Calculated properties

Q: What does r²SCAN+rVV10 give for Y/F co-substituted anatase TiO$_{2}$ with 1 Y on the Ti sublattice and 1 F on the O sublattice per 16 f.u. (lowest arrangement found, stress-free, space group Pm) (remark: not checked against measurements)?
A: The calculated band gap is 2.55 eV.

Q: What does rev-vdW-DF2 give for an α-In$_{2}$Se$_{3}$ homobilayer in the AcBbA BcCaB configuration with both tetrahedrally coordinated sides at the interface (sites lettered from the bottom, anions in capitals) (remark: not checked against measurements; a layer's own planes slip at some shifts, so it may keep its form only by symmetry)?
A: The calculated band gap is 0.46 eV.

Task: estimate the DFT-PBEsol result for Ti-doped polar orthorhombic ZrO$_{2}$ (Pca2₁) with Ti on 6.25% of cation sites (clamped to the polar phase's (111) plane at +1% biaxial strain, in its own lowest orientation, one quasi-random Zr30Ti2O64 cell) (remark: not checked against measurements).
Answer: calculated band gap (counting any defect levels) 3.03 eV

Task: estimate the HSE06 on r²SCAN+rVV10 geometries result for polar o-ZrO$_{2}$ co-doped on the cation sublattice with In (12.5%) and Ta (12.5%) (stress-free, one quasi-random Zr24In4Ta4O64 cell) (remark: not checked against measurements).
Answer: calculated band gap (counting any defect levels) 5.20 eV

Q: What does DFT-PBEsol give for antipolar Pbca-HfO$_{2}$ with 3.12% of the host cations replaced by strontium and 1.56% of the oxygen sites left vacant to compensate (clamped to the polar phase's (111) plane at -3% biaxial strain, in its own lowest orientation, one quasi-random Hf31SrO63 cell) (remark: not checked against measurements)?
A: The calculated band gap (counting any defect levels) is 4.08 eV.

Task: estimate the HSE06 on r²SCAN+rVV10 geometries result for polar orthorhombic (Pca21) HfO2 with Ce on 18.8% of the cation sites (stress-free, one quasi-random Hf26Ce6O64 cell) (remark: not checked against measurements).
Answer: calculated band gap (counting any defect levels) 3.80 eV

Q: What does DFT-PBEsol give for wurtzite GaN co-doped with Ca (25% of cation sites) and Si (25% of cation sites) (stress-free, one quasi-random Ga24Ca12Si12N48 cell) (remark: the same calculation in HSE06 missed its lab check)?
A: The calculated band gap (counting any defect levels) is 1.37 eV.

Task: estimate the HSE06 on r²SCAN+rVV10 geometries result for neodymium-doped wurtzite GaN (8.33% of cation sites) (stress-free, one quasi-random Ga44Nd4N48 cell, lowest unconstrained path found for polarization reversal in 48 formula units) (remark: 4f levels left out).
Answer: calculated band gap (at the transition state) 2.87 eV

Q: What does HSE06 on r²SCAN+rVV10 geometries give for the polar Pca2₁ phase of Hf$_{0.5}$Zr$_{0.5}$O$_{2}$ with 3.12 cat.% Ca and compensating vacancies on 1.56% of O sites ((001) film at -1% biaxial strain, one quasi-random Zr16Hf15CaO63 cell, uniform polarization reversal with oxygen crossing the cation planes, through Pbcm)?
A: The calculated band gap (at the transition state) is 4.78 eV.

Q: What does HSE06 on r²SCAN+rVV10 geometries give for wurtzite Al$_{0.67}$Sc$_{0.33}$N co-doped with Ca on 2.08% of cation sites and O on 2.08% of anion sites (stress-free, one quasi-random Al31Sc16CaN47O cell) (remark: this method missed its lab check)?
A: The calculated band gap (counting any defect levels) is 4.63 eV.

Q: What does DFT-PBEsol give for gallium-doped wurtzite Al$_{0.67}$Sc$_{0.33}$N (8.33% of cation sites) ((0001) film at -2% biaxial strain, one quasi-random Al28Sc16Ga4N48 cell) (remark: the same calculation in HSE06 missed its lab check)?
A: The calculated band gap (counting any defect levels) is 3.49 eV.

Q: What does HSE06 on r²SCAN+rVV10 geometries give for P42/nmc tetragonal Hf$_{0.5}$Zr$_{0.5}$O$_{2}$, Bi on 12.5% of cation sites, compensating O vacancies on 3.12% of O sites (stress-free, one quasi-random Hf14Zr14Bi4O62 cell) (remark: not checked against measurements; the tetragonal cell is distorted, and is tetragonal only on average)?
A: The calculated band gap (counting any defect levels) is 4.42 eV.

Q: What does HSE06 on r²SCAN+rVV10 geometries give for m-ZrO$_{2}$ (space group P21/c) with substitutional La at 12.5% and Si at 6.25% of cation sites plus charge-compensating vacancies at 3.12% of O sites (stress-free, one quasi-random Zr26La4Si2O62 cell) (remark: not checked against measurements)?
A: The calculated band gap (counting any defect levels) is 5.16 eV.

Q: What does DFT-HSE06 give for wurtzite AlN co-doped with Zn (16.7% of cation sites) and Ta (8.33% of cation sites) (stress-free, one quasi-random Al36Zn8Ta4N48 cell) (remark: this method missed its lab check)?
A: The calculated band gap (counting any defect levels) is 2.80 eV.

Q: What does DFT-HSE06 give for W-substituted orthorhombic Pca2_1 Hf$_{0.5}$Zr$_{0.5}$O$_{2}$ (W on 6.25% of cation sites) compensated by vacancies on 3.12% of cation sites (stress-free, one quasi-random Zr15Hf14W2O64 cell) (remark: not checked against measurements)?
A: The calculated band gap (counting any defect levels) is 3.99 eV.

Q: What does HSE06 on r²SCAN+rVV10 geometries give for layered hexagonal GaN alloyed with Zn and Ti (16.7% and 16.7% of the cation sublattice, respectively), flat layers imposed (stress-free, one quasi-random Ga32Zn8Ti8N48 cell) (remark: this method missed its lab check)?
A: The calculated band gap (counting any defect levels) is 1.94 eV.